Calculated properties

Compound; Space group; System; Method; Result
monoclinic AlPd6Y2; C2/m; -; r2SCAN+rVV10; "shear modulus G 40 GPa; E-modulus 109 GPa"
cubic Sc3AsTe3; I4132; -; r2SCAN+rVV10; formation energy -1.47 eV atom⁻¹
monoclinic Ta3Li2N5; C2/m; -; DFT (r2SCAN); bulk modulus K 250 GPa
LiH5C3O4; P21/c; -; rev-vdW-DF2; atomic volume 8.7 Å^3/atom
orthorhombic BiSnLa; Cmcm; -; DFT-PBEsol; magnetization M 0.00 μB/atom
tetragonal Al2GeS; I-42d; -; r2SCAN+rVV10; formation energy -0.50 eV atom⁻¹
orthorhombic InHg3Mg4; Pmmm; -; DFT (r2SCAN); formation energy -0.20 eV atom⁻¹
monoclinic Al3Fe7(510); C2/m; -; RPBE; DFT (RPBE) adsorption energy for O* -0.24 eV
monoclinic Pb3Ni4Si(001); P21/m; no spin; DFT (r2SCAN); work function Φ 3.97 eV
orthorhombic Hf3S(170); Cmcm; -; DFT (r2SCAN); work function Φ 3.76 eV
L10 PtCr; -; -; DFT (r2SCAN); magnetization M 0.00 μB/atom
rhombohedral Bi2TeBr(0001); R-3m; slab: large; the study of adsorption in HSE06+D4 (starting from r2SCAN+rVV10's structures); adsorption energy E_ads of CO calculated using HSE06 with the D4 dispersion correction -0.09 eV
tetragonal CdBeGe2As4; I-4; -; DFT (r2SCAN); electronic contribution to the dielectric constant from r2SCAN 13.04
orthorhombic Sc4YO(021); Cmcm; -; DFT (r2SCAN); work function Φ 3.05 eV
monoclinic Ca2Si2AsP3; C2; -; hybrid DFT (HSE06); calculated energy gap 1.95 eV
rhombohedral BaAl2O7B2; R32; -; derived from HSE06, and from the study of doping limits (r2SCAN, against HSE06's band edges); energy difference between the n-type and p-type doping limits 3.81 eV
tetragonal Be7ZnAg16Ge8S32; I-4; -; r2SCAN, from the elastic constants; "longitudinal sound velocity vl (polycrystalline average) 4.69 km/s; S-wave velocity VS of the polycrystalline aggregate 2.19 km/s; Debye temperature θD calculated from elastic constants 268 K"
cubic PbTl6I8; Fm-3m; -; r2SCANh; "calculated direct band gap 3.02 eV; calculated SOC-corrected band gap 2.62 eV; density ρ 5.84 g/cm^3; energy relative to competing phases 7 meV/atom"
orthorhombic Ti2Zn3O7; Cmc21; -; DFT (r2SCAN); formation energy -2.42 eV atom⁻¹
orthorhombic NaSi2N3; Cmc21; -; derived from HSE06, and from the study of self-trapping (r2SCAN, with the carrier's self-interaction removed), with any spin-orbit correction; calculated electron polaron level relative to the valence band maximum, with any spin-orbit correction to Eg 3.36 eV
half-Heusler RhZrSb; -; -; DFT (r2SCAN); calculated energy gap 1.30 eV
monoclinic Cd7Mg16GeTe8Se16; Pm; -; HSEsol; atomic volume 28.6 Å^3/atom
triclinic Al11O15N; P1; -; r2SCAN+rVV10; atomic volume 9.1 Å^3/atom
triclinic Na2Se2O7(100); P-1; -; r2SCAN+rVV10; E_vac − E_VBM 7.97 eV
orthorhombic In4PdCa; Cmcm; -; r2SCAN+rVV10; "shear modulus G 29 GPa; E-modulus 76 GPa"
tetragonal Pt3TiSc2(213); P4/mmm; -; DFT-PBEsol; surface formation energy 1.58 J m⁻²
NaCuMnTe2; P3m1; -; r2SCAN+rVV10; "density ρ 5.30 g/cm^3; energy relative to competing phases 11 meV/atom; crystal binding energy relative to isolated atoms 3.33 eV atom⁻¹"
hexagonal Hf3InN2(20-21); P63/mmc; -; DFT (r2SCAN); surface formation energy 1.72 J m⁻²
monoclinic NbMg2N3; C2/c; V_N (q = 0); DFT (r2SCAN); change in total supercell magnetisation on introducing a vacancy 0.00 Bohr magnetons
orthorhombic Zr4SiTe2; Pnma; -; DFT (r2SCAN); calculated energy gap 0.00 eV
hexagonal Ni5Gd(20-21); P6/mmm; -; DFT (r2SCAN); work function Φ 3.88 eV
monoclinic CrCaSi2O6; C2/c; -; DFT (r2SCAN); formation energy -2.88 eV atom⁻¹